DFT results

- yttrium lutetium oxide (Y3Lu5O4) (space group C2, #5): r²SCAN enthalpy of formation -2.01 eV/atom
- lanthanum aluminum oxide (La3AlO) (space group P4/mmm, #123): vdW-DF-cx enthalpy of formation -1.33 eV/atom
- Br2 Ca2 O2 Zn1 (space group C2/m, #12): PBEsol enthalpy of formation -2.24 eV/atom
- barium antimonide (BaSb) (space group C2/m, #12): PET-OMAD-S (machine-learned potential) enthalpy of formation -0.96 eV/atom
- intermetallic Ti2RhPtAl2 (space group P-6m2, #187): PBEsol enthalpy of formation -0.85 eV/atom
- Co2 Ge1 Ni2 Ti1 (space group P4mm, #99): MACE-MPA-0 (machine-learned potential) (remark: doubtful: it relaxed to a cell whose proportions differ from the given one's by over 8%) enthalpy of formation -0.16 eV/atom
- intermetallic Zr3ScIn2Al2 (space group I4mm, #107): r²SCAN enthalpy of formation -0.47 eV/atom
- ordered CaGa1.5Al0.5 (space group Cm, #8): r²SCAN enthalpy of formation -0.53 eV/atom
- InGaB2Sb4 (space group Amm2): AM05 enthalpy of formation 0.35 eV/atom
- intermetallic Y2RhPd (space group Fm-3m, #225): r²SCAN enthalpy of formation -0.90 eV/atom
- ordered AgFeTe0.5S1.5 (space group C2, #5): LDA (remark: not the ground state; doubtful) enthalpy of formation -0.19 eV/atom
- ordered In0.25Al0.75P (space group P3m1, #156): LDA enthalpy of formation -0.51 eV/atom